Simulation summary

Heusler AlMnIr2 | r2SCAN | net magnetic moment μ 0.0 Bohr magnetons per atom
Cu2RuO3 (C2/m) | r2SCAN (remark: the magnetic order is undecided) | net magnetic moment μ 0.2 Bohr magnetons per atom
BaHg2(AsO4)2 (P-1) | r2SCAN | net magnetic moment μ 0.0 Bohr magnetons per atom
CsAg (Fm-3m) | r2SCAN | net magnetic moment μ 0.0 Bohr magnetons per atom
Mo2WN (P21/m) | r2SCAN | net magnetic moment μ 0.0 Bohr magnetons per atom
Al7C (P321) | r2SCAN | net magnetic moment μ 0.0 Bohr magnetons per atom
SnMoSe5 (C2) | r²SCAN+rVV10 | net magnetic moment μ 0.0 Bohr magnetons per atom
CoMo (P21/m) | r2SCAN (remark: the magnetic order is undecided) | net magnetic moment μ 0.9 Bohr magnetons per atom